PBEsol gives InZn2Gd2 (P4/mbm) a mean atomic volume of 22.3 A^3/atom.